First-principles data

RPBE predicts that a single Rh adatom at an A step (with a square microfacet), with Bi in every second site of its edge, of Rh(111) (remark: the same calculation in r2SCAN+rVV10 missed its lab check on metal adatoms; the adatom is metastable, as it's lower once it enters or rearranges the surface; the added element's arrangement is assumed) has an E_ads(step foot) relative to the gas-phase atom (negative = exothermic) of -4.380 eV.